| compound | system | method | remark | D_0 [eV] |
|---|---|---|---|---|
| gas-phase dissociation dioxane → C4H7O2 (SMILES [CH]1COCCO1) + H | parent molecule: 1,4-dioxane | PBE0-D3(BJ)//ωB97X-D3(BJ) | not checked against measurements | 3.92 |